{"formula": "rhombohedral Cu3VTe3Se (10-11)", "sg": "R3m, rhombohedral", "case": "terminated by a half-occupied layer of Cu, with Te beneath, from the bulk band edges", "xc": "r2SCAN meta-GGA", "E_vac − E_CBM [eV]": 3.69}
{"formula": "cubic KTl2MoF6 (110)", "sg": "Fm-3m, cubic", "case": "terminated by 2 F, with KTl2MoF2 beneath, from the bulk band edges", "xc": "HSE06 hybrid DFT", "E_vac − E_CBM [eV]": 2.34}
{"formula": "triclinic Mn3Sb4(N2H4)2(OH)2S8 (010)", "sg": "P-1, triclinic", "case": "Mn-terminated, with HS beneath, from the bulk band edges", "xc": "r2SCAN+rVV10", "E_vac − E_CBM [eV]": 3.85}
{"formula": "Cs3MnO3", "sg": "P-1", "case": "(001) surface, ending in O over Cs, from the bulk band edges", "xc": "r2SCAN+U", "remark": "The ionisation energy lies outside the usual range, so it may be wrong", "E_vac − E_CBM [eV]": -0.48}
{"formula": "monoclinic As2Se2S (001)", "sg": "C2/m, monoclinic", "case": "As-terminated, with Se beneath, from the bulk band edges", "xc": "HSE06 hybrid DFT", "E_vac − E_CBM [eV]": 3.89}
{"formula": "monoclinic SrVF5 (010)", "sg": "P2_1/c, monoclinic", "case": "terminated by a half-occupied layer of F, with F beneath, from the bulk band edges", "xc": "HSE06 hybrid DFT", "E_vac − E_CBM [eV]": 3.54}
{"formula": "trigonal SrGeTeO6 (11-22)", "sg": "P312, trigonal", "case": "O-terminated, with 2 O beneath, from the bulk band edges", "xc": "r2SCAN meta-GGA", "E_vac − E_CBM [eV]": 3.71}
{"formula": "kukharenkoite-(La) (Ba2La(CO3)3F)", "case": "(001) face, O-terminated, with C beneath, from the bulk band edges", "xc": "r2SCAN meta-GGA", "E_vac − E_CBM [eV]": 1.16}
{"formula": "orthorhombic CaV2O4 (001)", "sg": "C222_1, orthorhombic", "case": "O-terminated, with V beneath, from the bulk band edges", "xc": "r2SCAN+U", "E_vac − E_CBM [eV]": 2.94}
{"formula": "Ba3SrCa2Te6", "sg": "C2/m", "case": "(512) surface, ending in BaCaTe2 (out of Ba3SrCa2Te6) over Ba3SrCa2Te6, from the bulk band edges", "xc": "HSE06 hybrid DFT", "E_vac − E_CBM [eV]": 2.54}
{"formula": "rhombohedral La2OSeF2 (10-17)", "sg": "R-3m, rhombohedral", "case": "F-terminated, with O beneath, from the bulk band edges", "xc": "HSE06 hybrid DFT", "E_vac − E_CBM [eV]": 1.95}
{"formula": "monoclinic Sb2Te5 (20-1)", "sg": "C2/m, monoclinic", "case": "Te-terminated, with Te and Sb beneath, from the bulk band edges", "xc": "r2SCAN+rVV10", "E_vac − E_CBM [eV]": 4.41}
{"formula": "monoclinic Zn2MnTe3 (010)", "sg": "Cc, monoclinic", "case": "ZnMnTe2-terminated, with Zn2Te2 beneath, from the bulk band edges", "xc": "HSE06 hybrid DFT", "E_vac − E_CBM [eV]": 3.10}
{"formula": "monoclinic SrMgB2O5 (10-1)", "sg": "P2_1/c, monoclinic", "case": "terminated by a half-occupied layer of Sr, with Mg, O, O, O, B4O4, O, O, O, Mg and 2 Sr beneath, from the bulk band edges", "xc": "HSE06 hybrid DFT", "E_vac − E_CBM [eV]": -0.80}
{"formula": "trigonal nickel hydroxide (01-13)", "sg": "P-3m1, trigonal", "case": "terminated by 0.5 H (out of NiH2), with a half-occupied layer of O, Ni0.5H0.5 (out of NiH2), a half-occupied layer of O, a half-occupied layer of O, Ni0.5H1.5 (out of NiH2), a half-occupied layer of O, O, NiH1.5 (out of NiH2) and O beneath, from the bulk band edges", "xc": "r2SCAN+U+rVV10", "E_vac − E_CBM [eV]": 0.71}
{"formula": "orthorhombic WMoS4 (010)", "sg": "Amm2, orthorhombic", "case": "terminated by 2 S, with WMo beneath, from the bulk band edges", "xc": "HSE06 hybrid DFT", "E_vac − E_CBM [eV]": 4.11}
{"formula": "double perovskite Ba2TmNbO6 (100)", "case": "O-terminated, with 2 Ba beneath, from the bulk band edges", "xc": "HSE06 hybrid DFT", "remark": "4f levels left out", "E_vac − E_CBM [eV]": 0.37}
{"formula": "C14H16CdN2O6S", "sg": "C2/c", "case": "(001) surface, ending in H over 2 O, from the bulk band edges", "xc": "HSE06 hybrid DFT", "E_vac − E_CBM [eV]": 2.92}
{"formula": "BaUTiO6", "sg": "P21/c", "case": "(001) surface, ending in O over TiO, from the bulk band edges", "xc": "r2SCAN meta-GGA", "E_vac − E_CBM [eV]": 4.02}
{"formula": "AlGeP", "sg": "P3m1", "case": "(10-11) surface, ending in Al over P, from the bulk band edges", "xc": "HSE06 hybrid DFT", "E_vac − E_CBM [eV]": 4.51}
{"formula": "BaSr2O3", "sg": "Immm", "case": "(001) surface, ending in half a plane of BaO over Sr, from the bulk band edges", "xc": "r2SCAN meta-GGA", "E_vac − E_CBM [eV]": 0.34}
{"formula": "NaGaH3BP2O10", "sg": "C2/c", "case": "(10-1) surface, ending in half a plane of O over P, HO, O, half a plane of O and O, from the bulk band edges", "xc": "HSE06 hybrid DFT", "E_vac − E_CBM [eV]": 3.97}
{"formula": "double perovskite La2MgGeO6 (11-20)", "case": "O-terminated, with O and O beneath, from the bulk band edges", "xc": "r2SCAN meta-GGA", "E_vac − E_CBM [eV]": 1.77}
{"formula": "tetragonal yttrium thiophosphate (112)", "sg": "I4_1/acd, tetragonal", "case": "S-terminated, with a half-occupied layer of S and S beneath, from the bulk band edges", "xc": "r2SCAN meta-GGA", "E_vac − E_CBM [eV]": 4.22}